First-principles data

## a-Al2O3 with a surface OH coverage of 7.2 per nm², reaction [C4H7O2]* + Mo(CO)6 → [C4H7O2]Mo(CO)5* + CO at a full inhibitor layer of butanoic acid (bound by nPrCOOH + OH* → C4H7O2* + H2O; 4.5 per nm²), less one molecule per cell,, A = 1.11 nm² per cell
optB88-vdW//r2SCAN+rVV10 results
remark: not checked against measurements; an unconfirmed saddle; one patch of a glass that a learned potential made; the reference layer relaxed to a lower form; the slab has a lower form
apparent barrier (transition state vs. separated reactants): 0.51 eV
activation barrier from the adsorbed state: 1.61 eV

## amorphous Si3N4 with 4.3×10¹⁴ cm⁻² NH2 and 4.3×10¹⁴ cm⁻² NH, reaction N-H* + Ru(tmm)(CO)3 → N-Ru(CO)3(tmm·H)* (Ru(tmm)(CO)3 = tricarbonyl(trimethylenemethane)ruthenium) at a full inhibitor layer of acetylacetone (enol) (bound by Hacac + NH2* → C5H7O2* + NH3; 3.4 per nm²), less one molecule per cell,, A = 1.16 nm² per cell
r2SCAN+rVV10 results
remark: not checked against measurements; its edge-sharing tetrahedra may be unusually reactive; one patch of a glass that a learned potential made; the slab has a lower form
apparent barrier (transition state vs. separated reactants): 2.10 eV
activation barrier from the adsorbed state: 2.75 eV
TS energy on the inhibited surface relative to that on the uninhibited surface, each at its best site: 1.72 eV

## SiO2 (amorphous, dried, strained exposed Si, 1.4 free OH/nm²), reaction [C4H9S]* + MoCl5 → Cl* + [C4H9S]MoCl4 at a full inhibitor layer of butanethiol (bound by BuSH → C4H9S* + H*; 0.7 per nm²), A = 1.45 nm² per cell
optB88-vdW//r2SCAN+rVV10 results
remark: not checked against measurements; an unconfirmed saddle; one patch of a glass that a learned potential made; the slab has a lower form
apparent barrier (transition state vs. separated reactants): -0.06 eV
activation barrier from the adsorbed state: 0.92 eV

## bare Ru(0001) surface, reaction [CHO2]* + Hf(NMe2)4 → NMe2* + [CHO2]Hf(NMe2)3* (Hf(NMe2)4 = tetrakis(dimethylamido)hafnium) at a full inhibitor layer of HCOOH (bound by HCOOH → CHO2* + ½ H2; 7.6 per nm²), less one molecule per cell,, A = 1.57 nm² per cell
r2SCAN+rVV10 results
remark: not checked against measurements; from a constrained structure, not a true saddle
apparent barrier (transition state vs. separated reactants): 0.48 eV
activation barrier from the adsorbed state: 1.44 eV